Computed values

BeCd3Te3S in Cm was studied in AM05, where its ΔEf equals -0.42 eV/atom.

Within RPA@r2SCAN, VInO2 in R-3m (remark: doubtful: the cells may be in different spin or electronic states, so their differences needn't come from the stated change) is found to have a ΔEf of -1.86 eV/atom.

Within LDA, ordered SrScIn0.75Ga0.25 in I4mm (uniaxial [110] strain of +2%, laterally clamped) is found to have an electronic density of states near the Fermi level (within about 0.4 eV) of 0.807 states/eV per atom.

Within BEEF-vdW, InBiO2 in P63/mmc (-3.6% isotropic strain within the (11-20) plane) (remark: doubtful) is found to have an energy relative to the unstrained structure of 29.86 meV/atom.

ordered In0.5GaAl0.5NAs in Pm (under an applied pressure of 4 GPa) was studied in r2SCAN, where its lowest zone-center optical phonon frequency (negative if imaginary) equals 52.71 cm⁻¹.

Within r2SCAN, LaAu2Pt3 in Cmmm is found to have an electrical resistivity at 300 K of 28.9 μΩ-cm.

Ca4AsP11 in P1 (-1% biaxial strain in the (100) plane) was studied in r2SCAN, where its static dielectric constant ε0 equals 17.3.

Within GW (G0W0@r2SCAN), ordered Mg0.5Hg0.5Te in P-4m2 is found to have a calculated VBM–CBM gap of 1.47 eV.